First-principles data

According to DFT (r2SCAN), a (110) slab of ordered Sn0.5Ge0.5O2 [Cmmm, #65] (O-terminated, with Ge beneath, from the bulk band edges) has an ionization energy of 8.04 eV.
According to hybrid DFT (HSE06), a (001) slab of MgScRhO4 [Imma, #74] (terminated by a half-occupied layer of Mg, with Sc2O4 beneath, from the bulk band edges) has an ionization energy of 4.94 eV.
At the DFT (r2SCAN) level, a (310) slab of gamma-trilithium phosphate (terminated by 2 Li (out of Li6P2O4), with O, O, Li4P2O4 (out of Li6P2O4) and O beneath, from the bulk band edges) shows an ionization energy of 6.37 eV.
According to hybrid DFT (HSE06), a (101) slab of Sr2ZnMoO6 [I4/m, #87] (terminated by a half-occupied layer of Zn, with O beneath, from the bulk band edges) has an ionization energy of 6.01 eV.
At the hybrid DFT (HSE06) level, a (011) slab of BaAs2 [Pc, #7] (As-terminated, with As beneath, from the bulk band edges) shows an ionization energy of 3.75 eV.
At the hybrid DFT (HSE06) level, a (110) slab of calcium titanium oxide (CaTiO3) [Cmcm, #63] (terminated by 2 O, with O beneath, from the bulk band edges) shows an ionization energy of 7.28 eV.
According to r2SCAN+U, a (021) slab of SrNiRuO6 [C2, #5] (O-terminated, with Ni beneath, from the bulk band edges) has an ionization energy of 5.32 eV.
At the r2SCAN+rVV10 level, a (111) slab of Pb3SnTe4 [P4/mmm, #123] (PbTe-terminated, with SnTe beneath, from the bulk band edges) shows an ionization energy of 4.20 eV.
According to DFT (r2SCAN), a (11-20) slab of Ba4RhO6 [R-3c, #167] (terminated by 2 Ba, with 2 O beneath, from the bulk band edges) has an ionization energy of 2.41 eV.
According to DFT (r2SCAN), a (11-1) slab of SrLaO2(O2) [Cm, #8] (O-terminated, with O and SrLa beneath, from the bulk band edges) has an ionization energy of 5.16 eV.
According to hybrid DFT (HSE06), the (001) surface of GeTe2 [I-42d] (ending in 2 Te over Ge, from the bulk band edges) has an ionization energy of 5.33 eV.
At the hybrid DFT (HSE06) level, the (10-10) surface of CsNO3 [P31] (ending in O over O, O and 2 N, from the bulk band edges) shows an ionization energy of 7.36 eV.
According to hybrid DFT (HSE06), a (10-1) slab of Al8O5(BO4)(BO3)3 [C2/m, #12] (terminated by 4 O, with Al, a half-occupied layer of Al2O2B4 and O beneath, from the bulk band edges) has an ionization energy of 9.76 eV.
At the hybrid DFT (HSE06) level, a (010) slab of IrSbP [P21/c, #14] (P-terminated, with Sb beneath, from the bulk band edges) shows an ionization energy of 5.64 eV.
According to hybrid DFT (HSE06), a (101) slab of stannite Cu2CdSiTe4 (terminated by a half-occupied layer of Cd, with Te beneath, from the bulk band edges) has an ionization energy of 5.17 eV.
At the hybrid DFT (HSE06) level, a (01-12) slab of Zr2Ru3Sb2 [R3m, #160] (terminated by a half-occupied layer of Ru, with 2 Zr beneath, from the bulk band edges) shows an ionization energy of 3.45 eV.